DFT results

compound & symmetry & method & remark & bulk modulus [GPa] \\
\hline
tetragonal K2HgSiSe4 & I-42m, no. 121 & vdW-DF2 & - & 22 \\
monoclinic SnPt3Se8 (tin platinum selenide) & C2/m, no. 12 & rVV10 & - & 48 \\
SiAsS & P-1 & LDA & doubtful: it relaxed to a cell whose proportions differ from the given one's by over 8% & 28 \\
monoclinic Bi4SeS3Te2 & Pm, no. 6 & SevenNet-l3i5+D3(BJ) (machine-learned potential) & - & 28 \\
tetragonal ScGaAlN3 (scandium gallium aluminum nitride) & I4mm, no. 107 & PET-OMAD-S (machine-learned potential) & - & 213 \\
cubic Li2PdGa intermetallic & F-43m, no. 216 & PBEsol & - & 77 \\
orthorhombic MgHgZnTe3 (magnesium mercury zinc telluride) & Pmm2, no. 25 & PBEsol & - & 42 \\
HfVTi2N4 & Pmm2 & PBEsol & - & 296 \\